First-principles data

r2SCAN+U+rVV10 run on MnSb2F12(011) surface [P-1], terminated by F over F and F finished: tensile surface stress averaged over directions = 0.3 N/m
DFT-r2SCAN run on RhAuIn4 [P4/mmm], (100) surface, ending in half a plane of AuIn2 over RhIn2 finished: tensile surface stress averaged over directions = 0.9 N/m
DFT-r2SCAN run on Al2Ti5N3(01-12) surface [R-3m], terminated by Al over Ti, Ti, N and TiN finished: tensile surface stress averaged over directions = 1.7 N/m
DFT-r2SCAN run on monoclinic silver thiocyanate(10-1) surface, terminated by half a plane of Ag2N2 over C finished: tensile surface stress averaged over directions = 0.2 N/m
DFT-r2SCAN run on ZrAuGa [P-6m2], (0001) surface, ending in half a plane of Zr over Au finished: tensile surface stress averaged over directions = -2.3 N/m
r2SCAN+rVV10 run on CrNbSe5 [P21/m], (001) surface, ending in half a plane of Se over NbSe finished: tensile surface stress averaged over directions = 0.8 N/m
DFT-r2SCAN run on K2Y4Cu4Se9 [C2/m], (100) surface, ending in half a plane of Se over K finished: tensile surface stress averaged over directions = -0.1 N/m
DFT-r2SCAN run on FeCo3Ga2(110) surface [P4/mmm], terminated by FeCo3Ga2 over FeCo3Ga2 finished: tensile surface stress averaged over directions = 2.9 N/m
DFT-r2SCAN run on rock-salt BaO [Fm-3m], (210) surface, ending in BaO over BaO finished: tensile surface stress averaged over directions = 0.4 N/m
DFT-r2SCAN run on alpha-ZrSi [Pnma], (100) surface, ending in Zr over Si finished: tensile surface stress averaged over directions = 0.3 N/m
DFT-r2SCAN run on Hf4CuSi4(001) surface [C2/m], terminated by HfSi over HfSi and Cu finished: tensile surface stress averaged over directions = 2.0 N/m
DFT-r2SCAN run on alpha-cesium bifluoride(101) surface [I4/mcm], terminated by half a plane of Cs over F finished: tensile surface stress averaged over directions = 0.1 N/m